Computed values

Compound; Symmetry; System; Method; Result
Hf5Sc3N8; R-3m, no. 166; dilute Mo impurity; r²SCAN; "solution energy of Mo 0.66 eV; dissolution energy of molybdenum at saturation 0.81 eV; misfit volume of Mo -3.2 Å3"
ZnZr8N4; I4/m; dilute Mo solute; r²SCAN; "solution energy of Mo 0.32 eV; dissolution energy of molybdenum at saturation 0.40 eV; misfit volume of Mo -2.7 Å3"
WTa3; Immm, no. 71; dilute Mo impurity; r²SCAN; "solution energy of Mo -0.45 eV; dissolution energy of molybdenum at saturation 0.03 eV; misfit volume of Mo -0.4 Å3; Mo–vacancy binding energy 0.01 eV"
MnGe2; I4/mcm; dilute Mo solute; r²SCAN; "solution energy of Mo -0.25 eV; dissolution energy of molybdenum at saturation 0.18 eV; misfit volume of Mo 7.2 Å3"
cobalt digermanide (CoGe2); Cmce, no. 64; dilute Mo impurity; r²SCAN; "solution energy of Mo -0.09 eV; dissolution energy of molybdenum at saturation 0.34 eV; misfit volume of Mo 0.6 Å3"
Co4Fe3Ge2; P-3m1, no. 164; dilute Mo impurity; r²SCAN; "solution energy of Mo 0.62 eV; dissolution energy of molybdenum at saturation 0.99 eV; misfit volume of Mo 5.5 Å3"
Hf5CN4; R-3m; dilute Mo solute; r²SCAN; "solution energy of Mo 0.61 eV; dissolution energy of molybdenum at saturation 0.76 eV; misfit volume of Mo -3.1 Å3"
Ta5Au; Cmmm; dilute Mo solute; r²SCAN; "solution energy of Mo -0.87 eV; dissolution energy of molybdenum at saturation -0.42 eV; misfit volume of Mo -1.3 Å3"